Computed values

rhombohedral GaS (R$\bar{3}$m, rhombohedral) by AMSET (on r2SCAN's bands) -> electron mobility (μ$_e$) in the PD 92.2 cm² V⁻¹ s⁻¹, hole mobility in the photodiode 69.0 cm² V⁻¹ s⁻¹
tetragonal CuMg$_2$AlSe$_4$ (I$\bar{4}$2m, tetragonal) by r²SCAN -> incompressibility 58 GPa
PbTi3O7 (P21/m) by Boltzmann equation in the hybrid HSE06 -> off-diagonal fraction κ$_{OD}$/κ$_L$ at 300 K from phonon Boltzmann transport at the HSE06 level 31.55 %, ratio of maximum to minimum directional lattice thermal conductivity at 300 K from the Boltzmann transport equation with HSE06 2.33, HSE06 lattice thermal conductivity along the least conductive direction at 300 K 1.66 W/(m·K), average phonon linewidth-to-frequency ratio at 300 K from the Boltzmann transport equation with HSE06 4.38 %, average lattice thermal conductivity at 300 K from the Boltzmann transport equation (HSE06) 2.60 W/(m·K)
orthorhombic ScCoSi (Pnma, orthorhombic) by r²SCAN -> shear modulus μ 89 GPa, Young modulus 217 GPa